DFT results

| Formula | Symmetry | Theory | Bulk modulus [GPa] |
|---|---|---|---|
| MgZr2Si | P4/mmm | PET-MAD-S 1.6 (machine-learned potential) | 91 |
| K2TeBr4I2 | C2/m | DFT-PBEsol | 11 |
| AuPd4In | P3m1 | DFT-PBEsol | 164 |
| Mg2Pt3As | R-3m | SevenNet-0 (machine-learned potential) | 135 |
| AuGeP | R3m | DFT-PBEsol | 76 |
| Au2Te2Se | C2/m | PET-MAD-S 1.6 (machine-learned potential) | 75 |
| MgTaPt2 | P4/mmm | DFT-r2SCAN | 177 |
| Ti2CuPtGa2 | P-6m2 | DFT-PBEsol | 159 |
| SrNi2In2 | I4/mmm | DFT-PBEsol | 78 |
| SrCaAg2Cu2Si4 | C222 | PET-OMAD-S (machine-learned potential) | 85 |
| Y2VAsO8 | I-4m2 | DFT-PBEsol | 137 |
| Zn2Hg3STe4 | Cm | DFT-PBEsol | 47 |